HSE06 hybrid DFT predicts that Rb replacing Ba in Ba3NiO4 in R-3c, No. 167 (1 of 12 replaced) has a calculated gap between filled and empty levels of 0.878 eV, a net spin moment of the cell of 9 μB and a largest spin moment on one atom of 1.843 μB.